Crystal; System; Method; Remark; Thermochemical threshold Eth(0 K) [eV]
gas-phase dissociative ionization e⁻ + PH(tBu) → PH⁺ + tBu + 2 e⁻; -; CCSD(T)//ωB97X-D3(BJ); not checked against measurements; 12.73
process COS(g) + e⁻ → CO(g) + S⁺(g) + 2e⁻; -; r2SCAN-D4//ωB97X-D3(BJ); not checked against measurements; 14.02
gas-phase dissociative ionization e⁻ + SiH3(OSiMe3) → SiH3 + OSiMe3⁺ (rearranged) + 2 e⁻; -; B2GP-PLYP-D3(BJ)//ωB97X-D3(BJ); not checked against measurements; 11.44
process TaO(OH)(g) + e⁻ → Ta(OH)(g) + O⁺(g) + 2e⁻; -; B2GP-PLYP-D3(BJ)//ωB97X-D3(BJ); "not checked against measurements; spin-contaminated"; 21.97
gas-phase ion-pair formation e⁻ + SiMe2(NH2)2 → SiMe2(NH2)⁺ + NH2⁻ + e⁻; -; PBE0-D3(BJ)//ωB97X-D3(BJ); not checked against measurements; 9.67
gas-phase dissociative electron attachment e⁻ + AlMe2(CH2SiMe3) → AlMe(CH2SiMe3)⁻ + CH3; -; ωB97M-V//ωB97X-D3(BJ); not checked against measurements; 2.57
capture of a free electron by vapor-phase GeCl₃(NC₄H₈) with dissociation to GeCl₃⁻ + NC₄H₈; ligand: pyrrolidino; PBE0-D3(BJ)//ωB97X-D3(BJ); not checked against measurements; -0.86
polar dissociation of an isolated SO₂Br₂ molecule to SOBr₂⁺ and O⁻ by electron impact; -; r2SCAN-D4//ωB97X-D3(BJ); not checked against measurements; 12.63
the gas-phase dissociative ionization e⁻ + GeCl3(Me-amd) → GeCl3 + Me-amd⁺ (rearranged) + 2 e⁻; Me-amd: N,N'-dimethylacetamidinato; PBE0-D3(BJ)//ωB97X-D3(BJ); not checked against measurements; 11.41
gas-phase dissociative electron attachment e⁻ + BMe(OEt) → BMe + OEt⁻; -; B2GP-PLYP-D3(BJ)//ωB97X-D3(BJ); not checked against measurements; 3.15
ion-pair production in the gas phase (e + Sb(NH₂)₃ → Sb(NH₂)₂⁺ + NH₂⁻ + e); -; PBE0-D3(BJ)//ωB97X-D3(BJ); not checked against measurements; 8.72
polar dissociation of an isolated ReS₂ molecule to ReS⁺ and S⁻ by electron impact; -; B2GP-PLYP-D3(BJ)//ωB97X-D3(BJ); "not checked against measurements; spin-contaminated"; 11.40
dissociative electron attachment to gas-phase WCl₃(OH) yielding Cl⁻ and WCl₂(OH); -; PBE0-D3(BJ)//ωB97X-D3(BJ); not checked against measurements; 0.25
gas-phase dissociative ionization e⁻ + Mn(allyl)2 → Mn(allyl)⁺ + allyl + 2 e⁻; -; PBE0-D3(BJ)//ωB97X-D3(BJ); "not checked against measurements; a ground state's spin is unsure"; 8.76
gas-phase dissociative ionization e⁻ + GeH3(tBu) → GeH2(tBu) + H⁺ + 2 e⁻; -; r2SCAN-D4//ωB97X-D3(BJ); not checked against measurements; 17.07
process TaO₂H(g) + e⁻ → Ta(O)H(g) + O⁺(g) + 2e⁻; -; CCSD(T)//ωB97X-D3(BJ); "not checked against measurements; a ground state's spin is unsure"; 20.82
the gas-phase ion-pair formation e⁻ + IrH(CO)3 → Ir(CO)3⁺ + H⁻ + e⁻; -; ωB97M-V//ωB97X-D3(BJ); not checked against measurements; 10.18
the gas-phase ion-pair formation e⁻ + CHBrI2 → CBrI2⁺ + H⁻ + e⁻; -; ωB97M-V//ωB97X-D3(BJ); not checked against measurements; 10.76
gas-phase DEA pathway from HfCl(NH₂)₃ to the fragment anion NH₂⁻ and its neutral counterpart HfCl(NH₂)₂; -; ωB97M-V//ωB97X-D3(BJ); not checked against measurements; 3.98
dissociative ionization of gaseous Au(NH₃) by electron impact yielding Au⁺ + NH₃ + 2 e⁻; -; ωB97M-V//ωB97X-D3(BJ); not checked against measurements; 9.37
gas-phase dissociative ionization e⁻ + Fe(CO)3(NMe3) → Fe(CO)3⁺ + NMe3 + 2 e⁻; -; ωB97M-V//ωB97X-D3(BJ); "not checked against measurements; far from the other functionals"; 7.96
gas-phase dissociative ionization e⁻ + Si(NEtMe)(OMe)2 → Si(OMe)2⁺ + NEtMe + 2 e⁻; -; PBE0-D3(BJ)//ωB97X-D3(BJ); not checked against measurements; 10.37
process GaClBr(g) + e⁻ → GaBr(g) + Cl⁺(g) + 2e⁻; -; ωB97M-V//ωB97X-D3(BJ); not checked against measurements; 15.02
gas-phase electron–InH₂(OH) collision process yielding the InH(OH)⁺ fragment ion, a neutral H atom and 2 free electrons; -; PBE0-D3(BJ)//ωB97X-D3(BJ); not checked against measurements; 9.92